According to PBEsol on HSE06 geometries, Sc on Hf's site in monoclinic HfO2 (space group P21/c) (charge +1, spin 1, about C1 symmetry, nucleus: O with 1 Sc at 2.16 Å and 2 Hf at 2.16 to 2.23 Å, with the most spin) (remark: a lower, rearranged state exists) has a ¹⁷O Fermi contact term of -10.4 MHz, an anisotropic ¹⁷O hyperfine coupling constant b (A∥ = a + 2b) of -39.9 MHz, an eQV_zz/h at the ¹⁷O nucleus of -8.85 MHz and a Voronoi spin population of the atom of 0.543 electrons. At the r2SCAN on HSE06 geometries level, Ga on Al's site next to Hf on Al's site in α-Al2O3 (space group R-3c) (charge 0, spin 1/2, about C3 symmetry, nucleus: O with 2 Al at 1.80 Å and 1 Hf at 2.04 Å, 2.42 Å from the atom with the most spin, mean of 3 alike) (remark: this charge is never the stable one; in a test radical the isotropic part was over 25% off the all-electron value) shows a ¹⁷O Fermi contact term of -61.5 MHz and an anisotropic ¹⁷O hyperfine coupling constant b (A∥ = a + 2b) of -15.3 MHz. According to hybrid DFT (HSE06), F on O's site next to Ti on Zr's site in monoclinic ZrO2 (space group P21/c) (charge -1, spin 1, on the O site with 3 Zr at a mean 2.09 Å, about C1 symmetry, nucleus: O with 3 Zr at 2.12 to 2.18 Å and 1 Ti at 2.27 Å, 2.27 Å from the atom with the most spin) has a ¹⁷O Fermi contact term of 1.05 MHz, an anisotropic ¹⁷O hyperfine coupling constant b (A∥ = a + 2b) of 0.94 MHz, a Voronoi spin population of the atom of 0.037 electrons and a p-projected spin magnetization within the atom's PAW sphere of 0.004 electrons.